Simulation summary

Task: estimate the HSE06 result for GeHf3Sn2N8 (space group Pm) (remark: doubtful: it includes the strain energy of another functional's geometry).
Answer: mixing enthalpy with respect to Pm GeSn$_5$N$_8$ and Pm GeHf$_5$N$_8$ 12.02 meV atom⁻¹